TiSn3S6Se2 in R-3m, Te_Se, 1 in 4 by HLE17 → onset of strong absorption (10 per μm) 1.153 eV, reflectance at 589 nm 30.64 %, refractive index at 589 nm 3.068, extinction coefficient at 589 nm 1.071, refractive index at 193 nm 1.710, extinction coefficient at 193 nm 2.013
V2In in I4/mmm by PET-OMAD-S (machine-learned potential) → shear modulus (Hill average) 68.94 GPa, Young's modulus (Hill average) 177.1 GPa, elastic constant C11 204.3 GPa, elastic constant C12 133.3 GPa, elastic constant C13 87.77 GPa, elastic constant C33 208.4 GPa
Pt6Ga8Si in R-3 by r2SCAN meta-GGA → density of states within about 0.4 eV of the Fermi level 0.196 states/eV per atom
TiNbSi in P-62m by PET-MAD-S 1.6 (machine-learned potential) → bulk modulus 165 GPa
hexagonal YGaO3 in P6_3cm, Zn_Ga, 1 in 6 by PBEsol+U → calculated widest gap near the Fermi level 2.991 eV, calculated gap between filled and empty levels 0.000 eV
(11-20)-oriented Ga3NPSb surface in P3m1, 7.5 Å film by v2-sregTM → electron affinity 4.35 eV
(0001)-oriented YBiO3 surface in R-3, 19.7 Å film by MS1 (remark: doubtful: it includes the strain energy of another functional's geometry) → surface energy 1.07 J/m²
La2Ni in C2/m by DFT (PBEsol) → density of states within about 0.2 eV of the Fermi level 1.204 states/eV per atom, shear modulus (Hill average) 15.13 GPa, Young's modulus (Hill average) 39.66 GPa, Poisson's ratio (Hill average) 0.310, longitudinal speed of sound in a polycrystal 2.766 km/s, transverse speed of sound in a polycrystal 1.450 km/s
K2PbZrSe4 in P2/m, Ag substituting for K (site 1 of 2), 1 in 8 by HSE06 hybrid DFT → calculated widest gap near the Fermi level 1.072 eV, calculated gap between filled and empty levels 1.072 eV
Nb2O3 (niobium(III) oxide) in C2/c, (110)-oriented surface, 8.8 Å film by r2SCAN meta-GGA → surface energy 1.93 J/m²
(110)-oriented W3GeSi5 surface in I4mm, 6.8 Å film by PET-MAD-S 1.6 (machine-learned potential) → surface energy 2.13 J/m²
MoSi7C8 in I-4m2, Bi_Si (site 2 of 2), 1 in 14 by rev-vdW-DF2 (remark: doubtful: it includes the strain energy of another functional's geometry) → substitution energy 5.38 eV
ZrNiAl-type LaPdSn by rev-vdW-DF2 → density of states within about 0.2 eV of the Fermi level 0.318 states/eV per atom
NpOS in P4/nmm, V_Np×, 24-atom cell by DFT (PBEsol) (remark: doubtful) → density of states within about 0.4 eV of the Fermi level 1.462 states/eV per atom, spin polarisation near the Fermi level 97.34 %
PtAu2Cu4 in I4/mmm by HSE06 hybrid DFT → density of states within about 0.4 eV of the Fermi level 0.235 states/eV per atom
BeHg3Te2S2 in Amm2 by mBEEF → volume 27.0 Å³ per atom
In2F3 in C2/m by AM05 → bulk modulus 36 GPa
(10-10)-oriented Na3Ba3AsSb2 surface in P-62m, 14.4 Å film by HSE06 hybrid DFT → mean distance to the nearest neighbour 3.253 Å, distance between the film's outermost nuclei 13.07 Å, shortest distance between two atoms 3.146 Å
LaLuGa2O6 in R32 by MACE-MPA-0 (machine-learned potential) → highest zone-centre vibration of the computed cell 671.9 cm⁻¹
Ca6TiO8 in Fm-3m, neutral Cu interstitial, 30-atom cell by DFT (PBEsol) (remark: doubtful) → net spin moment of the cell 0.334 μB, largest spin moment on one atom 0.059 μB
InI2 (indium diiodide), (001)-cut slab, about 11 Å thick by r2SCAN meta-GGA → electron affinity 3.99 eV
LiLaAg2P2 in P-3m1 by PET-OMAD-S (machine-learned potential) → shear modulus (Hill average) 23.79 GPa, Young's modulus (Hill average) 64.75 GPa, elastic constant C11 157.8 GPa, elastic constant C12 59.54 GPa, elastic constant C13 40.61 GPa, elastic constant C33 114.9 GPa
ZrPtIn in F-43m, V_Pt×, 24-atom cell, from the pure elements by PBEsol+SOC → defect formation energy 3.04 eV
CrGaSe3 in Cc, Ti substituting for Cr, 1 in 6 by HSE06 hybrid DFT (remark: doubtful) → calculated widest gap near the Fermi level 1.266 eV
Mg4Pd5Au4 in C2/m by DFT (PBEsol) → energy of formation -0.52 eV per atom
(001)-oriented Ti3Ga surface in Pmmn, 10.2 Å film by HSE06 hybrid DFT → density of states within about 0.2 eV of the Fermi level 0.604 states/eV per atom
HfZr2NbN4 in P4/mmm by HSE06 hybrid DFT → density of states within about 0.4 eV of the Fermi level 0.265 states/eV per atom
La2Si2O7 (lanthanum disilicate) in P1, Cl_O (site 11 of 14), 1 in 28 by r2SCAN meta-GGA → lattice constant a 6.848 Å, lattice constant b 7.056 Å, lattice constant c 7.167 Å, mean distance from the doped site to its nearest neighbour 2.074 Å, change in volume per atom 2.886 %
Sr3SiO in Pnma, (100) surface, 3.5 Å film by r2SCAN meta-GGA → electron affinity 2.24 eV
zinc-blende mercury selenide, Sn_Hg, 1 in 16 by SCAN+rVV10 → calculated widest gap near the Fermi level 0.294 eV, calculated gap between filled and empty levels 0.294 eV [experiment: undoped HgSe (F-43m): band gap 0.0 eV (zero-gap material)]
Sr2CaI6 in C2/m, 2D sheet, 1 layer by HISS → electron affinity 2.29 eV
(110)-oriented Hf5Te4 surface in I4/m, 7.5 Å film by HSE03 → density of states within about 0.2 eV of the Fermi level 0.235 states/eV per atom